{"formula": "a-Al2O3 (7.2 OH/nm²)", "case": "inhibitor layer of (3-aminopropyl)triethoxysilane (bound by APTES + OH* → SiC9H22NO3* + H2O), 1.11 nm² cell", "xc": "optB88-vdW//r2SCAN+rVV10", "remark": "r2SCAN+rVV10 missed its lab check on layers' densities and losses; another form of the layer is likelier; one patch of a glass that a learned potential made; some protons have moved; the full layer is unfavourable at 200 °C and 100 Pa; the slab has a lower form", "stepwise reaction energy per added molecule for a coverage increase from 1.8 to 2.7 molecules/nm² [eV]": -0.60, "stepwise reaction energy per added molecule for a coverage increase from 2.7 to 3.6 molecules/nm² [eV]": 1.19}